Calculated properties

1. CsSrSb in P4/nmm: HSE06 effective mass of electrons 0.23 m_e
2. Rh2ZnIn in P4/mmm: HSE12s (remark: without LO-TO splitting) highest-frequency Γ mode without LO–TO splitting 214 cm-1
3. Zr3S4Se2 in Cm: rVV10 cell volume per atom 24 Å³ per atom
4. AgCdVSO3 in P1: PBEsol (remark: without LO-TO splitting) highest-frequency Γ mode without LO–TO splitting 818 cm-1
5. CsGaH2 in Cmcm: PBEsol (remark: doubtful) ε_s 11
6. Ti3Fe2Ga3 in P-62m: r2SCAN+rVV10 density of states within about 0.2 eV of the Fermi energy 0.719 states/eV per atom
7. V3Mo3Au2 in R32, at the lattice parameters of V3Mo3Ni2: r2SCAN-L density of states within about 0.2 eV of the Fermi energy 1.248 states/eV per atom
8. Ga3SeS in P2/m: PBEsol (remark: without LO-TO splitting) highest-frequency Γ mode without LO–TO splitting 209 cm-1